Calculated properties

InAl₂PAs₂ in P3m1, No. 156, -0.75% uniaxial strain along [1-100] / PBEsol / ΔE vs. the undeformed cell: 0.409 meV per atom / uniaxial stress (tension positive): -0.720 GPa
zinc blende AlAs, +4.5% uniaxial strain along [001], other dimensions held / LAK / ΔE vs. the undeformed cell: 17.03 meV per atom / uniaxial stress (tension positive): 5.095 GPa
Ga₂AlN₃ in P3m1, No. 156, +1% biaxial strain in the (0001) plane / PET-OMAD-S (machine-learned potential) / ΔE vs. the undeformed cell: 2.919 meV per atom / average in-plane stress (tensile positive): 4.149 GPa
InAl₂N₃ in I4̄m2, No. 119, -1.5% biaxial strain in the (001) plane / optB88-vdW / ΔE vs. the undeformed cell: 3.959 meV per atom / average in-plane stress (tensile positive): -3.464 GPa
wurtzite SiC, +2.25% shear strain between [0001] and [11-20] / PET-MAD-S 1.6 (machine-learned potential) / ΔE vs. the undeformed cell: 2.325 meV per atom / shear stress component: 3.223 GPa
2H graphite (C), +2.4% biaxial strain in the (0001) plane / GFN1-xTB (tight binding) / ΔE vs. the undeformed cell: 43.02 meV per atom / average in-plane stress (tensile positive): 31.77 GPa
Si2GeSn in Fmm2, -1.5% uniaxial strain along [010], other dimensions held / PBEsol / ΔE vs. the undeformed cell: 1.707 meV per atom / uniaxial stress (tension positive): -1.380 GPa
Mg₂ZnO₃ in I4/mmm, No. 139, +2.25% biaxial strain in the (001) plane / PET-OMat-S (machine-learned potential) / ΔE vs. the undeformed cell: 7.228 meV per atom / average in-plane stress (tensile positive): 4.961 GPa
B4 ZnO, +1% uniaxial strain along [0001] / PBEsol / ΔE vs. the undeformed cell: 0.486 meV per atom / uniaxial stress (tension positive): 1.418 GPa
cubic Na₃SbSe₄ in I4̄3m, No. 217, +1.5% biaxial strain in the (001) plane / PBEsol / ΔE vs. the undeformed cell: 0.927 meV per atom / average in-plane stress (tensile positive): 0.579 GPa
AlBNP in R3m, No. 160, +3% shear strain between [1-100] and [0001] / PBE+D3 / ΔE vs. the undeformed cell: 2.765 meV per atom / shear stress component: 2.544 GPa
NaZnAs in P4/nmm, No. 129, -0.75% biaxial strain in the (001) plane / PBEsol / ΔE vs. the undeformed cell: 0.922 meV per atom / average in-plane stress (tensile positive): -0.800 GPa